Computed values

Within LAK on r²SCAN geometries, InGaZnO4:Ge (R3m, 11.1% substitution on the In site, [Ge] = 1.4×10²¹ cm⁻³) (periodically doped crystal, Ga and Zn segregated by layer, neutral dopants, cell held at the pristine r2SCAN size and shape, no spin-orbit interaction) (remark: not checked against measurements) is found to have an E_F − E_C (undoped host with the same number of electrons in jellium) of 1.312 eV.

Within TASK on r²SCAN geometries, heavily doped GaAs (F-43m) with 1.56% substitution of Ga by Sn ([Sn] = 3.4×10²⁰ cm⁻³) (non-SOC calculation, ordered array of neutral impurities, host at its undoped r2SCAN lattice constants) (remark: not checked against measurements; the sampled k-points may miss some valleys) is found to have an E_F − E_C (undoped host with the same number of electrons in jellium) of 0.538 eV.

heavily germanium-doped GaN (P63mc, 2.78% of the gallium replaced, 1.2×10²¹ dopant atoms/cm³) (non-SOC calculation, ordered array of neutral impurities, host at its undoped r2SCAN lattice constants) was studied in TASK on r²SCAN geometries (remark: not checked against measurements), where its E_F − E_C (undoped host with the same number of electrons in jellium) equals 1.334 eV.

Within DFT-r2SCAN, Ge (Fd-3m) with P on 1.56% of the Ge sites (6.8×10²⁰ cm⁻³) (periodic array of neutral dopants, at the undoped r2SCAN lattice, no spin-orbit coupling, conduction band edge taken at L) (remark: not checked against measurements) is found to have a height of the Fermi level above the conduction band bottom for rigid-band doping of the pure crystal to the same free-electron density of 0.409 eV and a DOS(E_F) of the pristine host under equivalent rigid-band electron doping of 4.4e+21 per eV per cm³.

Within LAK on r²SCAN geometries, In2O3 (Ia-3) with Sn on 6.25% of the In sites (1.9×10²¹ cm⁻³) (periodic array of neutral dopants, site beside 6 O, at the undoped r2SCAN lattice, site symmetry -3, no spin-orbit coupling) (remark: not checked against measurements; another form is close in energy, and other methods may prefer it) is found to have a height of the Fermi level above the conduction band bottom for rigid-band doping of the pure crystal to the same free-electron density of 1.654 eV and a DOS(E_F) of the pristine host under equivalent rigid-band electron doping of 2.4e+21 per eV per cm³.

Within LAK on r²SCAN geometries, heavily tin-doped β-Ga2O3 (C2/m) with dopants occupying 4.17% of the gallium sites (1.6×10²¹ atoms/cm³) (uncharged dopants in a regular array, each next to 6 oxygen atoms, r2SCAN lattice as before doping, mirror-only site symmetry, SOC ignored) (remark: not checked against measurements; the Fermi level is uncertain) is found to have a Fermi level position above the CBM of 1.328 eV.

Within HSE06 on r²SCAN geometries, In2O3 (Ia-3) with Cl on 2.08% of the O sites (9.5×10²⁰ cm⁻³) (periodic array of neutral dopants, at the undoped r2SCAN lattice, no spin-orbit coupling) (remark: not checked against measurements) is found to have an E_F − E_C (undoped host with the same number of electrons in jellium) of 1.230 eV.

Si:Sb (Fd-3m, [Sb] = 7.7×10²⁰ cm⁻³, 1.56% of Si sites) (non-SOC calculation, ordered array of neutral impurities, host at its undoped r2SCAN lattice constants) was studied in LAK on r²SCAN geometries (remark: not checked against measurements), where its E_F − E_C (undoped host with the same number of electrons in jellium) equals 0.233 eV.